amorphous TiO2 with 4.1 OH per nm², carrying the product of O-H* + Ru(chd)(CO)3 → O-Ru(CO)3(chd·H)*, reaction Ru(CO)3(chd·H)* + H2 → Ru(CO)2(chd·H)(H2)* + CO, lateral cell area: 1.46 nm² by optB88-vdW//r²SCAN+rVV10 (remark: not checked against measurements; one patch of a glass that a learned potential made) → reaction energy (from the separated reactants to the adsorbed products) 0.88 eV, reaction energy (from the separated reactants to the separated products) 1.07 eV, desorption energy of the gaseous product 0.20 eV
bare cubic TaN(100), distorted, reaction Ru(acac)3 → C15H20O6Ru* + H* (by C-H scission, on the surface's metal atoms; Ru(acac)3 = tris(acetylacetonato)ruthenium), 1.54 nm² cell by rev-vdW-DF2//r²SCAN+rVV10 (remark: r2SCAN+rVV10 missed its lab check on barriers; a structure isn't fully relaxed; crowded by its periodic images; its electronic state is in doubt; the ideal slab's distortion is peculiar to this cell) → transition-state energy (relative to the separated reactants) -5.35 eV